Calculated properties

When a Ta interstitial (Ta_i) in 4H-SiC (4H polytype, charge +2, spin 1/2, about Cs symmetry, nucleus: Ta with 6 C at 2.03 to 2.50 Å and 5 Si at 2.26 to 2.51 Å, part of the defect and with the most spin) is calculated with DFT-HSE06 (remark: transition-metal guests' couplings missed their lab check; much of the isotropic part may be the PAW potential's error; the PAW potential made test molecules' isotropic parts too large; the orbital term is left out, and may be large; the isotropic part lacks core polarization; in a test radical the isotropic part was over 25% off the all-electron value), the smallest-magnitude principal value of the ¹⁸¹Ta hyperfine coupling tensor is -139 MHz, the intermediate-magnitude principal value of the ¹⁸¹Ta hyperfine coupling tensor is -143 MHz and the principal ¹⁸¹Ta hyperfine coupling constant (largest in magnitude) is -243 MHz.

We ran DFT-HSE06 on a pair made of a Ge-for-Zr substitution and a Ta-for-Zr substitution (Ge_Zr–Ta_Zr) in monoclinic ZrO2 (charge 0, spin 1/2, about C1 symmetry, nucleus: Ta with 7 O at 1.96 to 2.25 Å, part of the defect, 3.89 Å from the atom with the most spin) (remark: transition-metal guests' couplings missed their lab check; this charge is never the stable one; the PAW potential made test molecules' isotropic parts too large; the isotropic part lacks core polarization; in a test radical the isotropic part was over 25% off the all-electron value) and found that its smallest-magnitude principal value of the ¹⁸¹Ta hyperfine coupling tensor is -8.96 MHz, its intermediate-magnitude principal value of the ¹⁸¹Ta hyperfine coupling tensor is -10.9 MHz and its principal ¹⁸¹Ta hyperfine coupling constant (largest in magnitude) is -11.4 MHz.